DFT results

A B-on-N antisite (B_N) in cubic BN (charge +1, spin 1/2, about Cs symmetry, nucleus: B with 3 B at 1.60 to 1.73 Å, part of the defect and with the most spin) was studied in DD-PBE0 on HSE06 geometries (remark: the ground state is unsure), where its isotropic ¹¹B hyperfine coupling a equals 3.19 MHz, its axial ¹¹B hyperfine coupling b (A∥ = a + 2b) equals 36.8 MHz and its net spin on the atom (in its Voronoi cell) equals 0.358 electrons. Within HSE06 hybrid DFT, a Cl–B defect pair (Cl_C–B_C) in 4H-CSi (4H polytype, charge -1, spin 1/2, on the hexagonal site of C and the quasi-cubic site of C, about C1 symmetry, nucleus: B with 4 Si at 1.86 to 1.93 Å, part of the defect, 5.34 Å from the atom with the most spin) (remark: in a test radical the isotropic part was over 25% off the all-electron value) is found to have an isotropic ¹¹B hyperfine coupling a of 0.03 MHz and an axial ¹¹B hyperfine coupling b (A∥ = a + 2b) of 0.21 MHz. A B–Al defect pair (B_Ga–Al_Ga) in alpha-GaN (charge +1, spin 1/2, about Cs symmetry, nucleus: B with 3 N at 1.53 Å, part of the defect, 2.77 Å from the atom with the most spin) was studied in r²SCAN on HSE06 geometries (remark: in a test radical the isotropic part was over 25% off the all-electron value), where its isotropic ¹¹B hyperfine coupling a equals -0.10 MHz and its axial ¹¹B hyperfine coupling b (A∥ = a + 2b) equals 0.47 MHz.